Simulation summary

formula	space group	case	method	remark	result
BSiGeAs	No. 81	-	PET-OMat-S (machine-learned potential)	-	formation enthalpy 0.0 eV per atom
dicobalt arsenide	No. 189	P substituting for As (site 1 of 2), 1/9 substitution	PBEsol+DMFT	-	maximum dynamically screened moment of a d shell in the paramagnetic state 0.503 μ_B; maximum instantaneous local moment of a d shell 1.467 μ_B
MoPtNi2	Pnma	Au substituting for Pt, 1 in 8	N12	-	density of states N(E) averaged over approximately EF ± 0.4 eV 0.819 states/eV per atom
MgSn2	No. 155	Zn substituting for Mg, 1/8 substitution	BEEF-vdW	doubtful	density of states N(E) averaged over approximately EF ± 0.4 eV 0.437 states/eV per atom